compound  symmetry  case  functional  remark  bulk modulus [GPa]  experimental value
ordered Sn₀.₅Ge₀.₂₅Si₀.₂₅  Cm, #8  -  PET-OMat-S (machine-learned potential)  -  49  -
Sc₃GaC  Pm3̄m, #221  -  PBE+rVV10L  -  103  -
AlBNAs  P6̄m2, #187  -  PBE+D3(BJ)  -  81  -
ordered GaSe₀.₈₇₅S₀.₁₂₅  P3m1, #156  -  SevenNet-0+D3(BJ) (machine-learned potential)  -  26  -
NbGaC2  P-3m1  -  PET-OMAD-S (machine-learned potential)  -  173  -
RbThCuS₃  Cmcm, #63  -  SevenNet-0 (machine-learned potential)  -  28  -
RhCo₂  P3̄m1, #164  -  PET-OMat-S (machine-learned potential)  -  188  -
Pt₂LiZn  P4/mmm, #123  -  PET-OMAD-S (machine-learned potential)  -  149  -
WSnGe₂O₈  P2/m, #10  -  SevenNet-0 (machine-learned potential)  -  205  -
PdAs₂O₆  P3̄1m, #162  -  PET-OMat-S (machine-learned potential)  -  134  -
RuCu₃  C2/m, #12  -  PET-OMat-S (machine-learned potential)  -  171  -
Pb2SSe  C2/m  -  MACE-MPA-0 (machine-learned potential)  -  46  -
SnCSi  C2/m, #12  -  PET-OMat-S (machine-learned potential)  -  104  -
Nb3W3Co6Pt  Cm  -  PET-OMat-S (machine-learned potential)  -  225  -
RhNi₂Cu  Cmmm, #65  -  MACE-MPA-0 (machine-learned potential)  -  196  -
Mg₂Sb₃AsO₁₂  Cmm2, #35  -  MACE-MPA-0 (machine-learned potential)  -  167  -
In4Te2SeS  P3m1  -  MACE-MPA-0+D3(BJ) (machine-learned potential)  -  23  -
L12 Pt3Ag  Pm-3m  -  r2SCAN meta-GGA  -  222  -
PbSi₆C₄Ge₃  R3m, #160  -  MACE-MPA-0 (machine-learned potential)  doubtful: it relaxed to a cell whose proportions differ from the given one's by over 8%  79  -
YInN2  P3m1  -  MACE-MPA-0 (machine-learned potential)  -  148  -
CuSe  F4̄3m, #216  -  DFT (PBEsol)  -  80  -
Fe₂Pt₃CoNi₂  Pmm2, #25  -  SevenNet-0 (machine-learned potential)  -  157  -
Ca₂ZrPbO₆  P4/mmm, #123  -  DFT-LDA  -  161  -
ordered Ga₁.₅Al₀.₅AsBi  Cm, #8  -  DFT (PBEsol)  -  53  -
B2 TiCu  -  -  DFT (PBEsol)  -  157  -
GaP  P6̄m2, #187  -  DFT (PBE)  -  73  GaP (zincblende, F-43m): bulk modulus = 88.7 GPa
ordered Cd₀.₈Hg₀.₂Te  Imm2, #44  -  PET-OMat-S (machine-learned potential)  -  34  -
IrRhAl2  P4/mmm  -  DFT (PBEsol)  -  231  -
CuAl3  P4/mmm  -  DFT (PBE)  -  94  -
ZnSiSe₃  R3c, #161  in the ZnSiS₃ lattice  DFT (PBE)  -  149  -
InTe  Fm-3m  -  PET-MAD-S 1.6 (machine-learned potential)  -  40  bulk modulus = 69.7 GPa (6-coordinate)
ordered In₀.₅Ga₀.₃₇₅Al₀.₁₂₅N  P3m1, #156  -  MACE-MPA-0 (machine-learned potential)  -  126  -